Computed values

Ba2AgSn3 in Fmmm
functional: r²SCAN
mean Bader basin volume V_Bader of Ba: 30.5 Å^3
mean Bader basin volume V_Bader of Ag: 29.9 Å^3
mean Bader basin volume V_Bader of Sn: 37.9 Å^3